DFT results

harmonic transition-state theory on rev-vdW-DF2 run on C6* (chain) → CCCC* + C2* on Si-terminated CoSi2(111), chain-C6: a chain of bare carbon atoms (remark: this method missed its lab check on barriers; the surface itself rearranges) finished: log10(kf/s⁻¹) at 200 °C = 2.2, log10(kf/s⁻¹) at 300 °C = 4.2, log10(kf/s⁻¹) at 400 °C = 5.7, log10(k_rev/s⁻¹) at 300 °C, per site at unit coverages = 7.2
ωB97M-V//ωB97X-D3(BJ) run on the gas-phase dissociative electron attachment e⁻ + Si(OMe)3(OCH2CF3) → Si(OMe)2(OCH2CF3) + OCH3⁻ (remark: not checked against measurements) finished: thermochemical onset at 0 K = 3.91 eV
transition-state theory on optB88-vdW//r2SCAN+rVV10 run on clean tungsten (110) surface, reaction Zr(NMe2)4 → C8H23N4Zr* + H* (by C-H scission; Zr(NMe2)4 = tetrakis(dimethylamido)zirconium) at a full inhibitor layer of acetylacetone (enol) (bound by Hacac → C5H7O2* + ½ H2; 2.7 per nm²), less one molecule per cell,, 1.48 nm² surface unit cell, gas-phase pressure of 10 Pa (remark: not checked against measurements; assumes that the H is carried off; with estimated vibrations) finished: log10(r_net / s⁻¹) per site at 150 °C, competing reactions neglected = -0.1, log10(r_net / s⁻¹) per site at 250 °C, competing reactions neglected = -1.4, log10(r_net / s⁻¹) per site at 350 °C, competing reactions neglected = -2.3
ωB97X-D3(BJ) run on gaseous ZnCl(acac), name: (acetylacetonato)chlorozinc finished: zinc–chlorine distance = 2.121 angstrom, center-to-ligand Zn-O separation = 1.924 angstrom, θ(Cl–Zn–O) = 132 deg, O–Zn–O valence angle = 97 deg
r2SCAN ΔSCF on r2SCAN+rVV10 geometries run on hydroxylated m-HfO2(-111) slab with 2.3 singly coordinated and 2.3 bridge-bonded OH groups per nm² of surface, O atom (bonded to C, and to Hf of the surface) of intact adsorbed tBuCOOH, at a coverage of 0.76/nm² (remark: its lab check passed, but had no case like this; at best metastable, as a reacted form is lower) finished: EB(O 1s) (adsorbate-free surface E_vac = 0, calibrated to one experimental line) = 537.28 eV, XPS chemical shift of O 1s from the substrate component = 2.08 eV, initial-state contribution to the O 1s core-level shift relative to the substrate peak = 0.95 eV, final-state relaxation term in BE(O 1s) − BE(substrate O 1s) = 1.13 eV
PBE0-D3(BJ)//ωB97X-D3(BJ) run on the gas-phase dissociation MoCl5(SMe2) → MoCl4(SMe2) + Cl (remark: not checked against measurements) finished: D_0 = 1.75 eV
r2SCAN-D4//ωB97X-D3(BJ) run on formation of the TiF2(NH2)⁺/F⁻ ion pair in electron collisions with free TiF3(NH2) molecules (remark: not checked against measurements) finished: thermochemical onset at 0 K = 10.61 eV
RPBE//rev-vdW-DF2 run on CHC adsorbed on Si-terminated NbSi2(10-12) (remark: the same calculation in rev-vdW-DF2 missed its lab check) finished: formation energy relative to CH4(g) and H2(g) = 2.78 eV